First-principles data

HSE06+D3 run on C14H24Sn2 (C2/m, no. 12) finished: density = 1.637 g/cc, average nearest-neighbor distance ⟨dNN⟩ = 1.145 Å, cell parameter along the b axis = 10.93 Å, c = 5.736 Å, angle between the a and c axes of the conventional cell = 107.6 deg, mean Sn-site bond distance (CN = 4) = 2.127 Å